We ran LDA on polar orthorhombic (Pca21) ZrO2 with In on 6.25% of the cation sites and compensating vacancies on 1.56% of the O sites ((111) film at -2% biaxial strain, one quasi-random Zr30In2O63 cell) (remark: not checked against measurements) and found that its a lattice parameter is 5.175 Å, its b-axis lattice parameter is 4.991 Å and its c-axis length is 5.020 Å.